First-principles data

1. trigonal NaLiNb₂O₄ (space group P-3m1): DFT-PBE computed bandgap energy 1.5 eV
2. orthorhombic CuAlBr₄ (cuprous aluminum tetrabromide) (space group Cmmm): PET-MAD-S 1.6 (machine-learned potential) (remark: doubtful: it includes the strain energy of another functional's geometry) ΔHf -1.0 eV atom⁻¹